Simulation summary

Formula, Symmetry, Functional, Crystallographic density Dx [g/cm^3], Formation energy ΔEcp relative to the most competing phases [meV atom⁻¹], Cohesive energy (E_coh) [eV atom⁻¹], DOS at EF [per eV per atom]
Sc7As2Te2, Imm2, r2SCAN+rVV10, 4.97, 52, 4.78, 0.50